With PBEsol on HSE06 geometries, we obtain for a N_O-N_O pair in rutile GeO2 [P4_2/mnm] (charge -1, spin 1/2, about C1 symmetry, nucleus: Ge with 5 O at 1.87 to 1.93 Å and 1 N at 1.90 Å, 1.9 Å from the atom with the most spin) a C_Q(⁷³Ge) of 33.7 MHz and a local spin population from Voronoi analysis of -0.003 electrons.
With RPBE//r2SCAN+rVV10, we obtain for the etch step (*Si)3SiH + Br(g) → (*Si)3Si• + HBr(g) (Br• taking H) on H-terminated Si(111) (one H per surface Si atom) (computational cell spanning 1.15 nm² in the surface plane) (remark: r2SCAN+rVV10 missed its lab check on barriers; a barrierless path may exist; semilocal DFT tends to lower or remove radicals' barriers; the saddle may be that of another motion) a reaction barrier relative to the initial structure of the pathway of 0.01 eV.
Calculations on the band of the rock of CH3 bonded to Si (mixed with the rock of CH3 bonded to Mo and Si; the higher in wavenumber of 2 such; one mode per cell) at the reacting site after the step SiHMe3 → SiMe3* + H* on clean (110) surface of molybdenum (cell covering 1.1 square nanometres) with r2SCAN+rVV10 (remark: such values missed their lab check in r2SCAN+rVV10; the product may have lower forms) yield an ω_harm of 825 cm⁻¹ and a harmonic frequency with H replaced by D of 661 cm⁻¹.
With r2SCAN+rVV10, we obtain for a free-standing (110)-cut slab of CaF₂-type CeO2 (Fm-3m) containing 8 cation planes (H2O coverage of 2 per 42 Å² on each side) (remark: not checked against measurements) a surface stress f_xx (x along the 5.43 Å cell edge, tensile > 0) of -0.46 N/m and a magnitude of the surface stress f_xy (x along the 5.43 Å cell edge) of 0.04 N/m.
With r2SCAN, we obtain for an In atom (bonded to 6 O; 3.65 Å from the defect) at an O vacancy (charge 0; the missing O was bonded to 3 Ga; nearest metals Ga at 1.5 Å, Ga at 1.8 Å, Ga at 2.4 Å, Ga at 2.9 Å and In at 3.6 Å) in a-InGaO (In:Ga = 1:5) (remark: not checked against measurements; a learned potential made the glass; with the core hole its sign may differ) an In 1s XPS binding energy shift (initial-state approximation) referenced to the mean of all In sites in the defect-free film of -0.38 eV and an initial-state chemical shift of the In 1s XPS binding energy from the same atom's defect-free value of 0.06 eV.
With HSE06, we obtain for a C_O-Cl_O pair in beta-Ga2O3 [C2/m] (charge 0, spin 1/2, on the O site with 3 Ga at a mean 1.91 Å and the O site with 4 Ga at a mean 2.01 Å, about Cs symmetry, nucleus: O with 4 Ga at 1.86 to 2.14 Å, 2.79 Å from the atom with the most spin, mean of 2 alike) (remark: this charge is never the stable one) a p contribution to the site's PAW-sphere spin magnetisation of 0.025 electrons.
With r2SCAN+rVV10, we obtain for the band of the symmetric Sn-C stretch of CH3 bonded to Sn (one mode per cell) at the reacting site after the step O-SnMe3* + H2O → O-SnMe2(OH)* + CH4 (earlier: SnMe4 binds at O-H and loses Me as CH4) on a-InGaZnO4 terminated by OH at an areal density of 6.9 nm⁻² (cell covering 1.2 square nanometres) (remark: such values missed their lab check in r2SCAN+rVV10; one small patch, and a learned potential made the glass; the product may have lower forms) an ω_harm of 515 cm⁻¹ and a harmonic frequency with H replaced by D of 470 cm⁻¹.
Calculations on Gd_Hf in ordered Hf0.5Zr0.5O2 [P2_1] (ordered structure, atoms exchanged with the bulk elements) with rev-vdW-DF2 with HSE06 band edges (remark: the guest's 4f shell is frozen; not checked against measurements) yield an energy of defect formation with the Fermi level at the gap centre of 1.00 eV and a preferred defect charge q with the electron chemical potential at mid-gap of -1 e.
With HSE06 ΔSCF on r2SCAN+rVV10 geometries, we obtain for an I atom (bonded to Hf, and to Zr of the surface; accepting an H bond from O; one of 2 alike) of intact adsorbed HfI4 on hydroxylated monoclinic ZrO2(-111) surface (4.5 bridging OH/nm²) (coverage 0.75 × 10¹⁴ cm⁻²) (remark: not checked against measurements; a bond of the surface opens) an I 3d5/2 core-electron binding energy shift (ΔCEBE) relative to I bound to Hf in an isolated HfI4 molecule of -2.32 eV.
Calculations on the aqueous cleavage of the Si-Ge bond of SiH2(OH)-GeH3 (a cluster model of SiGe) by water (helped by NH3) (3 further explicit waters, etchant at 1 mol/L, associative path) with r2SCAN-D4/SMD//B3LYP-D4 (remark: this method missed its lab check) yield a free energy of the product complex with respect to the isolated reactants at 25 °C of -67.5 kJ/mol.
With HSE06 on r2SCAN+rVV10 geometries, we obtain for a heterobilayer of WS2 stacked on polar α-In2Se3 (√7×√7 on 2×2 cells, rotated by 19°, the polar layer strained to fit, the polar layer's dipole towards WS2, which lies on its fourfold side) (remark: not checked against measurements) a valence band offset (WS2 VBM minus polar-layer VBM) of -0.226 eV, a vacuum-aligned VBM of WS2 (vacuum taken below the polar layer) of -7.364 eV, an E_CBM(WS2) − E_CBM(polar layer) of 0.573 eV and a conduction band minimum of WS2 relative to the vacuum level below the polar layer of -5.136 eV.
With r2SCAN on r2SCAN+rVV10 geometries, we obtain for a C atom (in C5H7O2, which has no bond to the surface; bonded to 3 H and C; one of 2 alike) of reacted acetylacetone (enol) (split into C5H7O2 (with no bond to the surface) and H (on N)) on β-Si3N4 (10-10) facet functionalized with NH2 at 4.5/nm² and NH at 4.5/nm² (coverage 0.76 × 10¹⁴ cm⁻²) (remark: other products may be lower) a ground-state q_Bader(C) of -0.05 e, a q_Bader(C) with the core hole (hole charge included) of -1.14 e, a Bader electrons gained by the adsorbate upon core-hole creation (overestimates the charge transfer) of 0.08 and a full span of initial-state C 1s XPS shifts within the set of like atoms (highest − lowest) of 0.07 eV.
Calculations on the oxygen vacancy near the interface between nitrided SiO2 and the polar faces of 4H-SiC (5.6 Å into the amorphous SiO2 from interface 1, the Si face, (0001), of 4H-SiC against nitrided SiO2, total charge 0, reaction: Si-Si + H2O → Si-OH + H-Si) with RPBE + transition-state theory with a kT/h prefactor (remark: one path at one site in one model; may include a change elsewhere in the stack; not checked against measurements) yield a base-10 logarithm of the zero-point-corrected forward rate in s⁻¹ at 125 °C of 1.0, a base-10 logarithm of the zero-point-corrected forward rate in s⁻¹ at 400 °C of 6.1, a log10(k_reverse [s⁻¹]) at 125 °C, incl. ZPE of -26.2 and a log10(k_reverse [s⁻¹]) at 400 °C, incl. ZPE of -10.0.
Calculations on the removal of one surface atom as HfF4(g) on aminated monoclinic HfO2(001) (3.8 bridging NH2/nm², 3.8 bridging OH/nm²) after adsorption of 5.7 HF/nm² (simulation cell with a 1.05 nm² cross-section parallel to the surface) with r2SCAN+rVV10 (remark: not checked against measurements; a rebuilt layer, which a real surface needn't reach; an upper bound; the starting surface has a lower form) yield a ΔE_removal at the most favorable site found, with any ligands drawn from the surface of 6.47 eV.
Calculations on the decomposition of adsorbed Ta(NH2)I4 to adsorbed Ta(NH2)I3 and adsorbed I on the nitrogen-terminated (10-11) face of ε-TaN with harmonic transition-state theory on RPBE//rev-vdW-DF2 yield a log10(k_1/s⁻¹), forward step, T = 200 °C of 11.7, a log10(k_1/s⁻¹), forward step, T = 300 °C of 11.8, a log10(k_1/s⁻¹), forward step, T = 400 °C of 11.9 and a log10 of the reverse rate constant in s⁻¹ at 300 °C, per site at unit coverages of 1.6.
Calculations on SiH2(NEt2)2 adsorbed on bare InP(110) (coverage 0.51 per nm², intact) with r2SCAN+rVV10 (remark: this method missed its lab check) yield an adsorption energy E_ads (negative = exothermic) of -1.23 eV.
With PBEsol ΔSCF on r2SCAN+rVV10 geometries, we obtain for an N atom (in C6H20N4Ta; bonded to 2 H and Ta; accepting an H bond from O) of the adsorbed product of the step O-Ta(NMe2)4* + NH3 → O-Ta(NH2)(NMe2)3* + HNMe2 (earlier: Ta(NMe2)5 binds at O-H and loses NMe2 as HNMe2) on (101) surface of α-cristobalite SiO2 with a single-silanol density of 4.9 nm⁻² (coverage 0.61 × 10¹⁴ cm⁻²) (remark: its lab check passed, but had no case like this; the product may have lower forms) a N 1s BE (vs. E_vac of the adsorbate-free surface, one-point calibration to experiment) of 403.52 eV.
Calculations on a P_C-P_Si pair in 4H-SiC (C_h–Si_k site pair, total magnetization 0 μ_B (q = +2) and 1 μ_B (q = +1)) with HSE06 + one-dimensional multiphonon theory (remark: one charge is never the lowest (negative U); the pair isn't bound at some charges; from an extrapolated curve; near or past the s-wave limit, so it only shows fast capture; such values missed their lab check badly, and real capture can be far faster) yield an electron capture cross section by direct multiphonon emission at 300 K for the defect in charge state +2 of 2.9e-13 cm², an electron capture cross section by direct multiphonon emission at 150 K for the defect in charge state +2 of 5.2e-13 cm², an electron capture cross section by direct multiphonon emission at 450 K for the defect in charge state +2 of 2.2e-13 cm², a direct multiphonon electron capture coefficient at 300 K for the defect in charge state +2 of 5.7e-06 cm³/s and a local Arrhenius activation energy of the electron-capture cross-section σ_n at about 300 K, trap charge +2 before capture of -0.02 eV.
Calculations on the reaction Hf-O + HBr → Hf-Br + H-O of one molecule with one Hf-O bond in non-crystalline HfAl2O5 (at one 2.96 Å bond picked as typical, with the attacked Hf bonded to 6 O, and the leaving O to 3 Al at angles of 74°, 77° and 136° to the bond) with r2SCAN+rVV10 (remark: a learned potential made the glass; other bonds change too; the molecule falls apart with no barrier; includes a settling of the glass itself; the search may have missed a lower form; counted from a lower form of the glass) yield a ZPE-corrected minus uncorrected reaction energy (both measured from the free gas and the empty glass) of 0.17 eV.
With r2SCAN, we obtain for ZnO (P63mc) with Sc on 1.39% of the Zn sites (5.9×10²⁰ cm⁻³) (periodic array of neutral dopants, at the undoped r2SCAN lattice, no spin-orbit coupling) (remark: not checked against measurements) a no. of mobile electrons per dopant atom of 1.
Calculations on the product complex of the gas-phase ligand exchange MoOF4 + TiCl4 → MoOClF3 + TiCl3F (singlet) with ωB97X-D3(BJ) yield a molybdenum–fluorine distance for the bond that the reaction cleaves of 2.33 Å, a Mayer bond order (MBO) of the Mo–F bond cleaved during the reaction of 0.21, a titanium–chlorine distance for the bond that the reaction cleaves of 4.86 Å, a Mayer bond order (MBO) of the Ti–Cl bond cleaved during the reaction of 0.00, a Mo–Cl distance (bond formed in the reaction) of 2.23 Å and a Mayer bond order of the Mo–Cl bond formed in the reaction of 1.17.
Calculations on Fe on Mo's site in Mo3Si [Pm-3n] with RPBE on r2SCAN geometries (remark: not checked against measurements) yield a solution energy of Fe relative to bulk Fe and bulk Mo of 0.84 eV.
With optB88-vdW//rev-vdW-DF2, we obtain for the reaction HI* → H* + I* on Ru(0001) precovered with 2.5 acac per nm² (1.59 nm² cell, acac: acetylacetonate) (remark: the same calculation in rev-vdW-DF2 missed its lab check on clean surfaces' barriers; an adsorbed state may be short-lived; only a state on top of the layer, and a chemisorbed one may have been missed; the layer rearranges into a higher form than its reference, and a lower one may exist; a lower path, on which other bonds change too, may exist; the saddle is mainly another motion than the bond's breaking) an intrinsic activation energy of the surface step, from the adsorbed reactant of 0.52 eV.
With r2SCAN ΔSCF on r2SCAN+rVV10 geometries, we obtain for a surface N atom (bonded to 3 Ga, and to C of the adsorbate; level with the adsorbate-free surface's top heavy atom) beside intact adsorbed C2H4 on pristine GaN(10-10) (coverage 1.01 × 10¹⁴ cm⁻²) (remark: its lab check passed, but had no case like this) a N 1s BE (vs. E_vac of the adsorbate-free surface, one-point calibration to experiment) of 401.99 eV, a XPS chemical shift of N 1s from the substrate component of 0.20 eV, an initial-state part of BE(N 1s) − BE(substrate N 1s) of -0.26 eV and a relaxation contribution to the N 1s chemical shift with respect to the substrate peak of 0.46 eV.